Computed values

Compound, Symmetry, Case, Method, Result
HfPb, P4/nmm, -, PBEsol, volume per atom 25 Å³/atom
VNiPt, Imm2, "(013) slab, spin polarisation off", r2SCAN, γ_surf 2.5 J m⁻²
CaAlGeN₃, Cc, -, r2SCAN, computed band gap 3.8 eV
Ga₄GeBiAs₂, Pmm2, (010) slab, r2SCAN, γ_surf 0.6 J m⁻²
Ba₂LuH₃O₂, Cccm, -, r2SCAN, magnetization M 0.0 μB/atom
ordered Sn₀.₇₅Ge₀.₂₅O₂, C2/c, -, r2SCAN, ρ_calc 6.93 g cm⁻³; energy above the convex hull of competing phases 32 meV per atom; cohesive energy 4.86 eV/atom
CuMg9O10, C2/m, -, r2SCAN+U, magnetization M 0.0 μB/atom
Ca3HgZn2Al10Te20, P1, -, r2SCAN, magnetization M 0.0 μB/atom
Zr₄Ta₄C₇, I4/mmm, -, r2SCAN, elastic shear modulus 177 GPa; Young's modulus (Y) 432 GPa
MgHf5TiTaN10, Cm, -, r2SCAN, bulk modulus B0 188 GPa
BeS, R3m, -, HSE06+D3, computed direct band gap 5.72 eV; energy above the convex hull of competing phases -1212 meV per atom
TaTe2, C2/m, -, r2SCAN+D4, energy of exfoliation 26.7 meV Å⁻²; exfoliation energy without dispersion correction 13.0 meV Å⁻²